Calculated properties

formula  symmetry  method  calculated bandgap [eV]
orthorhombic CuCrHfS4  Imma  HSE06  1.10